DFT results

| Compound | Space group | System | Method | Remark | Result |
|---|---|---|---|---|---|
| ordered PtGe0.25Si0.75 | R3m, no. 160 | - | revPBE | - | density of states within about 0.2 eV of the Fermi energy 0.221 states/eV per atom |
| umangite (Cu3Se2) | - | biaxial ε∥ = +2%, (001) plane | PBE+D4 | - | density of states within about 0.2 eV of the Fermi energy 0.831 states/eV per atom |
| B1 cadmium(II) selenide | - | - | revTPSS | doubtful | density of states within about 0.2 eV of the Fermi energy 0.116 states/eV per atom |
| ThSbTe | P4/nmm, no. 129 | biaxial ε∥ = +1%, (001) plane | DFT (PBEsol) | - | density of states within about 0.2 eV of the Fermi energy 0.474 states/eV per atom; energy relative to the unstrained structure 2.657 meV atom⁻¹; ⟨σ∥⟩ (tension positive) 1.408 GPa |
| Pb2ZrNbO6 | P4mm, no. 99 | - | DFT (PBE) | - | density of states within about 0.2 eV of the Fermi energy 0.274 states/eV per atom |
| Pt2Ni2SiGe3 | Pm, no. 6 | +3.6% uniaxial deformation along [010], cell otherwise fixed | DFT (PBE) | - | density of states within about 0.2 eV of the Fermi energy 0.358 states/eV per atom; energy relative to the unstrained structure 10.81 meV atom⁻¹; uniaxial stress (tension positive) 6.270 GPa |
| BAl3Sb4 | Pmm2 | - | r2SCAN meta-GGA | - | density of states within about 0.2 eV of the Fermi energy 0.244 states/eV per atom |
| AuCu2SbO4 | P2/m, no. 10 | - | RPBE | - | density of states within about 0.2 eV of the Fermi energy 0.562 states/eV per atom |
| NiAs-type ScTe | P63/mmc | - | DFT (PBE) | - | density of states within about 0.2 eV of the Fermi energy 0.840 states/eV per atom; ⟨vF⟩ 2.913 10⁵ m/s |
| PtAg2NiSi4 | Pm, no. 6 | constrained to the PtPd2NiSi4 lattice | DFT-LDA | - | density of states within about 0.2 eV of the Fermi energy 0.376 states/eV per atom |
| TiW | Cmmm | +3.6% shear strain between [010] and [100] | r2SCAN meta-GGA | - | density of states within about 0.2 eV of the Fermi energy 1.272 states/eV per atom; ⟨vF⟩ 4.241 10⁵ m/s |
| CoPdSi2 | P2_1, no. 4 | constrained to the CoNiSi2 lattice | r2SCAN+rVV10 | - | density of states within about 0.2 eV of the Fermi energy 0.354 states/eV per atom |
| TmAg2B2C | I4/mmm | - | LAK | - | density of states within about 0.2 eV of the Fermi energy 0.865 states/eV per atom; spin polarization around the Fermi energy -78.47 %; maximum spin magnetic moment on a single atom 1.425 Bohr magnetons |
| CoNi2Si6 | P-3m1, no. 164 | - | revPBE | - | density of states within about 0.2 eV of the Fermi energy 0.209 states/eV per atom |
| LaNbS4 | Cm, no. 8 | - | DFT (PBE) | doubtful | density of states within about 0.2 eV of the Fermi energy 0.289 states/eV per atom |
| Ta3Zr2C5 | I4/mmm, no. 139 | - | LAK | - | density of states within about 0.2 eV of the Fermi energy 0.269 states/eV per atom |